| Compound | Space group | Case | Theory | ²⁷Al C_Q [MHz] | net spin within the atom's Voronoi cell [electrons] |
|---|---|---|---|---|---|
| wurtzite AlN | P63mc | Si–Hf complex (SiAl–HfAl), charge -1, spin 1/2, about Cs symmetry, nucleus: Al with 4 N at 1.88 to 1.90 Å, 5.5 Å from the atom with the most spin, mean of 2 alike | PBEsol on HSE06 geometries | 2.34 | 0.004 |
| alpha-Al2O3 | R-3c | C on Al's site next to C on Al's site, charge +3, spin 1/2, about C1 symmetry, nucleus: Al with 6 O at 1.83 to 2.00 Å, 1.89 Å from the atom with the most spin | r2SCAN on HSE06 geometries | -2.03 | -0.008 |